[r²SCAN with semicore states] glassy InGaZnO₄, O atom (bonded to 1 In, 1 Ga and 1 Zn at 1.87 to 2.09 Å), non-defective cell, melt-quench realization 1 (remark: such values missed their lab check; a learned potential made the glass): nuclear quadrupole coupling constant C_Q of ¹⁷O = 4.30 MHz
[LAK on r²SCAN geometries] amorphous Ga-Zn-O with Ga:Zn = 2:1, O atom (bonded to 2 Ga and 1 Zn; 3.78 Å from the defect) at an O vacancy holding one H (charge -1; as H on metal; the missing O was bonded to 3 Ga; nearest metals Ga at 1.4 Å, Ga at 1.6 Å, Ga at 2.2 Å, Ga at 3.4 Å and Zn at 3.4 Å) (remark: such values missed their lab check; a learned potential made the glass; metals trap two of the electrons, and in HSE06 such forms are almost never as stable as charge +1): nuclear quadrupole coupling constant C_Q of ¹⁷O = 4.76 MHz
[DFT-r2SCAN] amorphous In-Ga-Zn oxide (In:Ga:Zn = 1:3:6), O atom (bonded to 1 Ga and 3 Zn; 3.24 Å from the defect) at interstitial H (charge +1; as a hydroxyl; nearest metals Zn at 2.4 Å, Zn at 2.5 Å, Zn at 2.7 Å, Ga at 2.9 Å and In at 2.9 Å) (remark: such values missed their lab check; a learned potential made the glass; the sign means little, as η is near 1): nuclear quadrupole coupling constant C_Q of ¹⁷O = 3.62 MHz, quadrupole asymmetry parameter η = 0.94
[DFT-r2SCAN] amorphous In-Ga-Zn-O (In:Ga:Zn = 1:2:1), O atom (bonded to 1 In and 2 Ga; 3.41 Å from the defect) at interstitial H (charge +1; as a hydroxyl; nearest metals Ga at 2.4 Å, In at 2.6 Å, In at 2.7 Å, In at 2.9 Å and In at 3.0 Å) (remark: such values missed their lab check; a learned potential made the glass; the sign means little, as η is near 1): nuclear quadrupole coupling constant C_Q of ¹⁷O = 3.05 MHz, quadrupole asymmetry parameter η = 0.93
[LAK on r²SCAN geometries] amorphous In-Ga-O with In:Ga = 2:1, O atom (bonded to 2 In and 1 Ga; 2.74 Å from the defect) at an O vacancy holding one H (charge +1; as H on metal; the missing O was bonded to 1 In and 2 Ga; nearest metals Ga at 2.1 Å, Ga at 2.5 Å, In at 3.1 Å, Ga at 3.2 Å and Ga at 3.6 Å) (remark: such values missed their lab check; a learned potential made the glass): nuclear quadrupole coupling constant C_Q of ¹⁷O = 5.31 MHz
[LAK on r²SCAN geometries] amorphous Ga-Zn oxide (Ga:Zn = 1:5), O atom (bonded to 1 Ga and 3 Zn; 3.20 Å from the defect) at interstitial H (charge -1; as H on metal; nearest metals Zn at 1.6 Å, Zn at 1.8 Å, Zn at 2.6 Å, Ga at 2.9 Å and Zn at 3.2 Å) (remark: such values missed their lab check; a learned potential made the glass; usually not the lowest form at this charge): nuclear quadrupole coupling constant C_Q of ¹⁷O = 2.31 MHz
[DFT-r2SCAN] amorphous In-Ga-Zn-O (In:Ga:Zn = 3:1:2), O atom (bonded to 2 In and 2 Zn; 3.99 Å from the defect) at an O vacancy (charge 0; the missing O was bonded to 2 In and 1 Ga; nearest metals In at 1.7 Å, In at 1.9 Å, Ga at 2.3 Å, In at 3.3 Å and In at 3.7 Å) (remark: such values missed their lab check; a learned potential made the glass; it may ionize in a larger cell; the sign means little, as η is near 1): nuclear quadrupole coupling constant C_Q of ¹⁷O = 1.99 MHz, quadrupole asymmetry parameter η = 0.97
[LAK on r²SCAN geometries] amorphous In-Ga-Zn-O (In:Ga:Zn = 1:3:2), O atom (bonded to 1 In and 3 Zn; 3.01 Å from the defect) at an O vacancy holding two H (charge 0; as two H on metals; the missing O was bonded to 2 Ga and 1 Zn; nearest metals Ga at 1.7 Å, Zn at 2.0 Å, Ga at 2.0 Å, Ga at 3.1 Å and In at 3.4 Å) (remark: such values missed their lab check; a learned potential made the glass): nuclear quadrupole coupling constant C_Q of ¹⁷O = 2.09 MHz
[LAK on r²SCAN geometries] amorphous In-Ga-Zn oxide (In:Ga:Zn = 2:2:1), O atom (bonded to 1 In and 2 Ga; 2.66 Å from the defect) at interstitial H (charge +1; as a hydroxyl; nearest metals In at 2.3 Å, Ga at 2.6 Å, In at 2.6 Å, In at 2.7 Å and Ga at 2.9 Å) (remark: such values missed their lab check; a learned potential made the glass): nuclear quadrupole coupling constant C_Q of ¹⁷O = 4.75 MHz
[DFT-r2SCAN] amorphous In-Ga-Zn oxide (In:Ga:Zn = 2:1:3), O atom (neighbours Zn at 1.96 Å (which has 4 O), In at 2.05 Å (4 O), Zn at 2.13 Å (5 O), In at 2.15 Å (6 O); 3.6 Å from the defect) at an O vacancy holding one H (charge -1; as H on metal; the missing O was bonded to 1 In and 2 Zn; nearest metals Zn at 1.9 Å, Zn at 2.2 Å, In at 2.4 Å, In at 2.8 Å and Zn at 3.1 Å) (remark: such values missed their lab check; a learned potential made the glass; it may ionize in a larger cell; metals trap two of the electrons, and in HSE06 such forms are almost never as stable as charge +1): nuclear quadrupole coupling constant C_Q of ¹⁷O = 2.78 MHz, quadrupole asymmetry parameter η = 0.69
[LAK on r²SCAN geometries] amorphous In-Ga-Zn-O (In:Ga:Zn = 2:1:1), O atom (bonded to 3 In; 3.95 Å from the defect) at an O vacancy holding one H (charge +1; as H on metal; the missing O was bonded to 4 In; nearest metals In at 2.0 Å, In at 2.3 Å, In at 2.5 Å, In at 2.7 Å and In at 3.6 Å) (remark: such values missed their lab check; a learned potential made the glass): nuclear quadrupole coupling constant C_Q of ¹⁷O = -4.74 MHz
[LAK on r²SCAN geometries] amorphous In-Ga-Zn oxide (In:Ga:Zn = 1:1:4), O atom (bonded to 1 Ga and 3 Zn; 3.43 Å from the defect) at an O vacancy holding one H (charge -1; as H on metal; the missing O was bonded to 4 Zn; nearest metals Zn at 1.5 Å, Zn at 1.7 Å, In at 2.1 Å, Zn at 2.7 Å and Zn at 3.3 Å) (remark: such values missed their lab check; a learned potential made the glass; it may ionize in a larger cell; metals trap two of the electrons, and in HSE06 such forms are almost never as stable as charge +1): nuclear quadrupole coupling constant C_Q of ¹⁷O = -2.06 MHz
[LAK on r²SCAN geometries] amorphous Ga-Zn oxide (Ga:Zn = 5:1), O atom (bonded to 2 Ga and 1 Zn at 1.86 to 1.92 Å), defect-free, quenched sample 2 (remark: such values missed their lab check; a learned potential made the glass): nuclear quadrupole coupling constant C_Q of ¹⁷O = 4.46 MHz
[HSE06 on r²SCAN geometries] amorphous In-Ga-Zn-O (In:Ga:Zn = 10:1:1), O atom (bonded to 4 In; 2.52 Å from the defect) at interstitial H (charge +1; as a hydroxyl; nearest metals In at 2.5 Å, In at 2.7 Å, Zn at 2.7 Å, In at 2.9 Å and In at 3.1 Å) (remark: such values missed their lab check; a learned potential made the glass): nuclear quadrupole coupling constant C_Q of ¹⁷O = 1.63 MHz
[LAK on r²SCAN geometries] amorphous In-Ga-Zn-O (In:Ga:Zn = 1:4:1), O atom (bonded to 2 In and 1 Ga; 3.24 Å from the defect) at an O vacancy holding one H (charge -1; as H on metal; the missing O was bonded to 1 In and 2 Ga; nearest metals Ga at 1.5 Å, In at 1.6 Å, Ga at 2.3 Å, Ga at 3.3 Å and Zn at 3.6 Å) (remark: such values missed their lab check; a learned potential made the glass; metals trap two of the electrons, and in HSE06 such forms are almost never as stable as charge +1): nuclear quadrupole coupling constant C_Q of ¹⁷O = 5.12 MHz
[LAK on r²SCAN geometries] amorphous In-Ga-Zn-O (In:Ga:Zn = 4:1:1), O atom (bonded to 4 In; 2.72 Å from the defect) at an O vacancy holding one H (charge +1; as H on metal; the missing O was bonded to 3 In and 1 Ga; nearest metals In at 2.2 Å, In at 2.3 Å, Zn at 2.8 Å, In at 2.8 Å and Ga at 3.3 Å) (remark: such values missed their lab check; a learned potential made the glass): nuclear quadrupole coupling constant C_Q of ¹⁷O = 1.99 MHz